Computed values

Formula & Case & Theory & Remark & Result \\
\hline
an extra In atom in silicon-rich hydrogenated amorphous silicon nitride (SiN:H) with 13% H & charge +3, mean over cells' lowest sites & r2SCAN & this method missed its lab check; the glass is a bond-switching model & distance from In to its nearest atom 2.42 Å \\
Ni(PF3)3(ads) → Ni(PF3)2(ads) + PF3(ads) on mixed-terminated (Ni/Si) NiSi(111) & - & RPBE//rev-vdW-DF2 & this method puts whole depositions too far uphill & reaction energy (each species adsorbed separately) -0.45 eV \\
amorphous In-Ga-Zn-O (In:Ga:Zn = 4:1:1) & O atom (bonded to 3 In and 1 Ga; 2.61 Å from the defect) at an O vacancy holding two H (charge +2; as one H on metal and a hydroxyl; the missing O was bonded to 3 In and 1 Zn; nearest metals Zn at 1.9 Å, In at 2.1 Å, In at 2.2 Å, In at 2.4 Å and In at 3.6 Å) & r2SCAN & not checked against measurements; a learned potential made the glass; without the cell's charged background, about 0.2 eV higher per unit of positive charge; with the core hole its sign may differ & initial-state O 1s binding-energy shift (relative to its element's mean in the defect-free film) 0.00 eV; initial-state O 1s binding-energy shift (relative to the same atom without the defect) -0.06 eV \\
one Au atom on suspended single-layer 1H-MoS2 containing one Mo vacancy & at the saddle point for penetration through the sheet & r²SCAN+rVV10 & - & deformation energy of the sheet 0.45 eV \\